Computed values

DFT (r2SCAN) run on Zn at the Σ11 (113) symmetric tilt boundary about [1-10] in fcc Al, substituting for Al, 1.08 solute atoms per nm² finished: shortest Zn-Al distance = 2.63 Å, expansion normal to the boundary, relative to the clean one = 0.00 Å